At the rev-vdW-DF2 level, the reaction AlI3* → AlI2* + I* on Al/Sc-terminated Al3Sc(111) precovered with 3.0 (Cp) per nm² (2.03 nm² cell) (remark: may include a further rebuilding of the surface) shows an aluminum-iodine distance in the activated complex (bond being broken) of 3.99 Å, a magnitude of the imaginary vibrational wavenumber at the saddle point, slab kept rigid of 17 1/cm, a net QTAIM charge on the adsorbate in the transition state of 0.05 e and an E_ZPE(TS) − E_ZPE(IS) of -0.01 eV.